ordered Cd0.4Zn0.6S0.8Se0.2 [Imm2, #44]; PBEsol; lowest zone-center optical phonon frequency (negative if imaginary): 42.36 cm⁻¹
TiRu6Al5 [Cmmm, #65]; PET-MAD-S 1.6 (machine-learned potential); lowest zone-center optical phonon frequency (negative if imaginary): 136.7 cm⁻¹
Hf2TiSnS8 [C2/m, #12]; rVV10; lowest zone-center optical phonon frequency (negative if imaginary): -57.51 cm⁻¹
Ca3Pd2Au7 [C2/m, #12]; PET-MAD-S 1.6 (machine-learned potential); lowest zone-center optical phonon frequency (negative if imaginary): 39.55 cm⁻¹
MgRh2Si [Cmcm]; PBEsol; lowest zone-center optical phonon frequency (negative if imaginary): 115.9 cm⁻¹
PtPd4Ni4 [I4/mmm, #139]; EAM (force field); lowest zone-center optical phonon frequency (negative if imaginary): 101.1 cm⁻¹
TiRhCoSn [F-43m, #216]; PET-OMat-S (machine-learned potential) (remark: not the ground state); lowest zone-center optical phonon frequency (negative if imaginary): 153.2 cm⁻¹
SrMgPd4Sn2 [R-3m, #166]; MACE-MPA-0 (machine-learned potential); lowest zone-center optical phonon frequency (negative if imaginary): 51.21 cm⁻¹
Ir2CoZn [I-4m2, #119]; PET-OMat-S (machine-learned potential); lowest zone-center optical phonon frequency (negative if imaginary): 134.7 cm⁻¹
ordered Ba0.5Sr0.5RuO3 [I-42m, #121]; MACE-MPA-0 (machine-learned potential); lowest zone-center optical phonon frequency (negative if imaginary): -26.45 cm⁻¹
BaTiPt [P4/nmm]; PET-MAD-S 1.6 (machine-learned potential); lowest zone-center optical phonon frequency (negative if imaginary): 64.20 cm⁻¹
Mg2Y3Ag [P4/mmm, #123]; PET-MAD-S 1.6 (machine-learned potential); lowest zone-center optical phonon frequency (negative if imaginary): 69.89 cm⁻¹
Ga3AlBAs5 [Imm2, #44]; PBEsol; lowest zone-center optical phonon frequency (negative if imaginary): 58.82 cm⁻¹
BaCuSn [C2/m, #12]; PBEsol; lowest zone-center optical phonon frequency (negative if imaginary): 36.86 cm⁻¹
Nb2WTiC4 [R3m, #160]; PBEsol; lowest zone-center optical phonon frequency (negative if imaginary): 89.74 cm⁻¹
Ti2In [P6_3/mmc, #194]; SevenNet-0 (machine-learned potential); lowest zone-center optical phonon frequency (negative if imaginary): 30.62 cm⁻¹
Fe5Si [Cmmm]; PET-OMat-S (machine-learned potential); lowest zone-center optical phonon frequency (negative if imaginary): 122.8 cm⁻¹
AgCu4Al2 [I4/mmm, #139]; PET-OMat-S (machine-learned potential); lowest zone-center optical phonon frequency (negative if imaginary): 88.74 cm⁻¹
Rb2PdF3Cl [Amm2]; PET-MAD-S 1.6 (machine-learned potential); lowest zone-center optical phonon frequency (negative if imaginary): 67.76 cm⁻¹
Sc6MnGa5 [Immm, #71]; PBEsol; lowest zone-center optical phonon frequency (negative if imaginary): 48.28 cm⁻¹
Ta4NbW [P4/mmm, #123]; MACE-MPA-0 (machine-learned potential); lowest zone-center optical phonon frequency (negative if imaginary): 55.14 cm⁻¹
Mg2Pb2SnS5 [R-3m, #166]; PBEsol; lowest zone-center optical phonon frequency (negative if imaginary): 39.61 cm⁻¹
MgY4In3 [I4/mmm]; PET-MAD-S 1.6 (machine-learned potential); lowest zone-center optical phonon frequency (negative if imaginary): 67.54 cm⁻¹
Cr3Pd2 [I4/mmm, #139]; PBEsol; lowest zone-center optical phonon frequency (negative if imaginary): 98.76 cm⁻¹